DFT results

the GaAs₀.₈₇₅P₀.₁₂₅/In₀.₂₅Al₀.₇₅P heterojunction, coherently strained to (001)-oriented GaAs was studied in HSE06 with spin–orbit coupling, where its conduction band offset of the second layer with respect to the first layer equals -0.146 eV, its valence band offset of the first layer with respect to the second layer equals 0.794 eV, its calculated band gap of the first layer equals 1.401 eV and its calculated band gap of the second layer equals 2.049 eV.

the GaSb/In₀.₁₈₇₅Al₀.₈₁₂₅As₀.₄₃₇₅Sb₀.₅₆₂₅ heterojunction, coherently strained to (001)-oriented GaSb was studied in HSE06 with spin–orbit coupling, where its conduction band offset of the second layer with respect to the first layer equals 0.277 eV, its valence band offset of the first layer with respect to the second layer equals 0.534 eV, its calculated band gap of the first layer equals 0.589 eV and its calculated band gap of the second layer equals 1.401 eV.

In0.25Ga0.75As0.1875P0.8125/In0.625Al0.375P on GaAs(001) was studied in HSE06 with spin–orbit coupling, where its conduction band offset of the second layer with respect to the first layer equals 0.078 eV, its valence band offset of the first layer with respect to the second layer equals 0.282 eV, its calculated band gap of the first layer equals 1.826 eV and its calculated band gap of the second layer equals 2.185 eV.

Within HSE06 with spin–orbit coupling, the In₀.₄₃₇₅Ga₀.₅₆₂₅Sb/InAs heterojunction, coherently strained to (110)-oriented InAs is found to have a conduction band offset of the second layer with respect to the first layer of -0.867 eV and a calculated band gap of the second layer of 0.300 eV.